First-principles data

Compound, Space group, Theory, Result
Cu2SiSe3, Cm, optB86b-vdW, 589 nm reflectivity 32.20 %; index of refraction at 589 nm 3.329; Im(ñ) at 589 nm 0.950; index of refraction at 193 nm 2.300; Im(ñ) at 193 nm 2.059
Sn2WMoS8, P3m1, r2SCAN+rVV10, 589 nm reflectivity 36.82 %; index of refraction at 589 nm 3.933; Im(ñ) at 589 nm 0.751; index of refraction at 193 nm 2.336; Im(ñ) at 193 nm 2.446
MgHf4Co5, P4/mmm, r2SCAN, 589 nm reflectivity 45.16 %
Fe2NiAl3, P4/mmm, r2SCAN, 589 nm reflectivity 48.58 %; index of refraction at 589 nm 2.535; Im(ñ) at 589 nm 2.688; index of refraction at 193 nm 2.369; Im(ñ) at 193 nm 2.043